Calculated properties

interstitial O in amorphous InGaZnO4 of low density (5.53 g/cm³), at a site where it rests at charge 0 as a peroxide ion, with O bonded to Ga at 1.87 Å, Zn at 1.95 Å, and O bonded to Zn at 1.96 Å, Zn at 2.19 Å, Fermi level at the conduction band minimum, against ½O2 by DFT-r2SCAN (remark: a learned potential made the glass; not checked against measurements, and a related check on crystals missed; a single hole may be bound too weakly; one site in one model) → formation energy of the defect in the -1 charge state -0.21 eV
SiOH adsorbed on Ru(10-11) by RPBE//rev-vdW-DF2 (remark: the same calculation in rev-vdW-DF2 missed its lab check) → energy of formation from H2O(g), SiH4(g) and H2(g) -2.67 eV
Mo_ad on bcc-Mo(310), bulk-truncated surface by RPBE (remark: not checked against measurements) → E_form vs. bulk 0.30 eV